With HISS, we obtain for a defect pair of interstitial H and substitutional W on the Hf site in HZO in Pc (total spin moment of 1 μB in the -2 charge state and 0 μB in the -3 charge state, with a metastable structure in the -2 charge state) (remark: such barriers missed their lab check, and real ones can be far lower) a classical e⁻ capture barrier (CCD curve crossing, q<sub>initial</sub> = -2) of 0.01 eV and a Marcus activation energy for electron capture by the defect in charge state -2 of 0.01 eV. With ωB97M-V/SMD//B3LYP-D4, we obtain for the fifth transition state in the aqueous cleavage of the Si-N bond of Si(NH2)2-NH in the ring Si(NH2)2NH(SiH2NH) (a cluster model of silicon nitride) by water (helped by H3PO4) (3 further explicit waters, etchant at 1 mol/L, associative path; at this point: H transfer) a Si-N Wiberg bond order (bond to the leaving group) of 0.40, an IAO charge on the central Si atom of 1.75 e and a partial charge on the leaving nitrogen from intrinsic atomic orbital analysis of -0.97 e. Calculations on the Mo/o-Hf<sub>0.5</sub>Zr<sub>0.5</sub>O<sub>2</sub>/Mo stack in short circuit ((001)-oriented Pca2_1 film, (110)-oriented metal) (ordered-alloy slab of 8 cation planes, bcc Mo strained to fit the slab, abrupt single-domain approximation, all terminating cations at the upper interface exchanged for Al with 1/2 O taken out there for each, upward polarization with respect to cubic fluorite) with r2SCAN+rVV10 (remark: not checked against measurements) yield an electric field across the film thickness (negative when opposing the polarisation) of -2.9 MV/cm. Calculations on a Ga atom (bonded to 4 O; 3.06 Å from the defect) at an O vacancy (charge +2; the missing O was bonded to 3 Zn; nearest metals Zn at 1.8 Å, Zn at 1.9 Å, Ga at 3.0 Å, Ga at 3.1 Å and Ga at 3.2 Å) in gallium zinc oxide (amorphous, 1 Ga per 2 Zn) with LAK on r2SCAN geometries (remark: such values missed their lab check; a learned potential made the glass; includes a lasting rearrangement of the glass) yield a ⁷¹Ga quadrupole coupling constant (C_Q) of 11.4 MHz. With ωB97M-V/SMD//B3LYP-D4, we obtain for the aqueous cleavage of the Ge-Si bond of Ge(SiH3)(OH)F-SiH3 (a cluster model of SiGe) by HF (3 further explicit waters, etchant at 1 mol/L, associative path) (remark: this method missed its lab check) a free energy of the pre-reaction complex with respect to the isolated reactants at 25 °C of 20.8 kJ/mol, a free energy of intermediate 1 (adduct) at 25 °C with respect to the separated reactants of 27.7 kJ/mol, a free energy of the second transition state (Ge–Si bond breaking) relative to the isolated reactants at 25 °C of 158.1 kJ/mol, a ΔG(IM2) relative to isolated reactants (bond cleaved, new group on central atom, T = 25 °C) of 148.4 kJ/mol, a Gibbs free energy change at 25 °C from the separated reactants to the third transition state (2 H transfers) of 154.5 kJ/mol and a ΔG(separated reactants → product complex) at 25 °C of -16.8 kJ/mol. With r²SCAN, we obtain for InAlP<sub>2</sub>(P-4m2):Se_P 1.56%, 3.4×10²⁰ cm⁻³ (ordered alloy, periodically repeated neutral dopants, lattice constants fixed at the undoped r2SCAN values, no SOC) (remark: not checked against measurements) a conduction valley energy at k = 0.21·Z (from Γ) relative to the CBM in the undoped host of 0.133 eV, a Δ(E<sub>valley</sub> − E<sub>CBM</sub>) on doping for the conduction valley at fraction 0.21 from Γ toward Z of -0.001 eV, an energy of the R-point conduction-band valley above the conduction-band minimum (undoped host) of 0.264 eV and a change on doping of the conduction-band valley energy at R relative to E<sub>C</sub> of -0.002 eV. Calculations on a Si atom (bonded to H and 3 N) of intact adsorbed SiH(NMe2)3 on clean (0001) surface of cobalt (surface coverage 1.19 nm⁻²) with PBEsol ΔSCF on r2SCAN+rVV10 geometries (remark: its lab check passed, but had no case like this; at best metastable, as a reacted form is lower) yield a Si 2p3/2 core-level binding energy relative to E<sub>F</sub> (calibrated against one experimental peak) of 101.07 eV. Calculations on a defect pair of substitutional N on the O site and substitutional Hf on the La site in hexagonal lanthanum(III) oxide (charge -2, at a 4-fold site of O, C1 but nearly Cs symmetry, local vibrational mode: the 2nd highest of 2, mainly a stretch of Hf-N) with RPBE at r2SCAN's lattice (remark: its lab check passed, but had no case like this; may lie within the host's longitudinal optical band) yield a mode frequency (harmonic) of 553 cm-1. Calculations on the reactant complex of the gas-phase ligand exchange Co(tmeda)Cl2 + AlH(CH3)2 → CoH(tmeda)Cl + Al(CH3)2Cl (quartet; tmeda: tetramethylethylenediamine) with ωB97X-D3(BJ) yield a length of the Co–Cl bond that is cleaved in the reaction of 2.28 Å, a Mayer bond order for the cobalt–chlorine bond that undergoes cleavage in the reaction of 0.66, a length of the Al–H bond that is cleaved in the reaction of 1.62 Å, a Mayer bond order for the aluminum–hydrogen bond that undergoes cleavage in the reaction of 0.82, a r_Co–H (bond formed during the reaction) of 3.60 Å and a Mayer bond index of the Co-H bond that the reaction creates of 0.00. Calculations on the reaction Mo(cyclo[CCHCHCHCH])* → Mo* + cyclo[CCHCHCHCH]* on Mo/N-terminated β-Mo2N(001) with rev-vdW-DF2 (remark: DFT didn't follow the whole path) yield a Mo-C bond length in the transition state (breaking bond) of 2.12 Å, a ν<sub>imag</sub> of the transition state (magnitude, slab frozen) of 23 cm-1, a net adsorbate charge at the transition state from Bader analysis of -0.42 e and a change in forward activation energy on including zero-point energy of -0.06 eV. Calculations on Ti-alloyed polar Pca2₁ Hf<sub>0.25</sub>Zr<sub>0.75</sub>O<sub>2</sub> with Ti on 3.12% of cation sites (fully relaxed, one Zr<sub>24</sub>Hf<sub>7</sub>TiO<sub>64</sub> special quasirandom structure (SQS), single-domain, x_1 along the long axis and x_3 along P, with P referenced to fluorite) with HSE (remark: not checked against measurements) yield a piezoelectric modulus e<sub>33</sub> of -1.59 C/m², a piezoelectric modulus e<sub>31</sub> of -2.50 C/m², a piezoelectric modulus e<sub>32</sub> of -1.96 C/m², a piezoelectric modulus e<sub>15</sub> of -0.44 C/m² and a piezoelectric modulus e<sub>24</sub> of 0.58 C/m². Calculations on a bilayer of GaSe-type Ga2SSe (Se-Ga-Ga-S from the bottom) on HfS2 sliding from AbC AccA to AbC BaaB stacking (anion positions in capital letters, lowest plane first, strained to remove the lattice mismatch) with r2SCAN+rVV10 (remark: not checked against measurements) yield an interlayer binding energy (in AbC AccA stacking) of 16.36 meV/Å², an activation energy for interlayer sliding from AbC AccA stacking of 19.05 meV per unit cell, an area-normalised sliding barrier out of AbC AccA stacking of 1.655 meV Å⁻² and a sliding energy barrier per cell from AbC BaaB stacking of 6.20 meV per unit cell. Calculations on a w-AlN(0001) capacitor (W(110) electrodes, shorted, V = 0) (8 cation planes thick, bcc W strained to fit the film, abrupt single-domain model, polarized from bottom to top, with one N vacancy in the outermost layer at the top interface, one per 42 Å², neutral cell, planes counted from the interface that the polarization points away from) with r2SCAN+rVV10 (remark: not checked against measurements) yield a layer-averaged cation Bader charge (cation layer 1) of 2.39 e, a layer-averaged cation Bader charge (cation layer 2) of 2.40 e, a layer-averaged cation Bader charge (cation layer 3) of 2.40 e, a layer-averaged cation Bader charge (cation layer 4) of 2.40 e, a layer-averaged cation Bader charge (cation layer 5) of 2.40 e and a layer-averaged cation Bader charge (cation layer 6) of 2.40 e. With r²SCAN, we obtain for W replacing Ni at the (011) twin boundary in NiSi with the MnP structure (solute coverage of one atom per 0.66 nm²) (remark: not checked against measurements) a minimum segregation energy over all sites, relative to a substitutional site in bulk NiSi (negative if bound) of -0.16 eV. Calculations on an O atom (bonded to 3 Ga; 2.81 Å from the defect) at interstitial H (charge -1; as a hydroxyl; nearest metals In at 2.4 Å, Ga at 2.6 Å, In at 2.8 Å, Ga at 3.1 Å and Ga at 3.3 Å) in indium gallium oxide (amorphous, 1 In per 1 Ga) with r²SCAN (remark: not checked against measurements; a learned potential made the glass; metals trap two of the electrons, and in HSE06 such forms are almost never as stable as charge +1; without the cell's charged background, about 0.2 eV higher per unit of positive charge; with the core hole its sign may differ) yield an initial-state O 1s core-level binding energy shift relative to the O average in the defect-free film of -0.42 eV and a defect-induced initial-state shift in the O 1s binding energy of the same atom of 0.07 eV. With HSE06 at r2SCAN's lattice, we obtain for a defect pair of substitutional N on the O site and substitutional N on the O site in rhombohedral lanthanum aluminum oxide (q = +4, point group C1) (remark: the structure may be metastable in r2SCAN) a N–N bond length at the defect of 1.104 Å.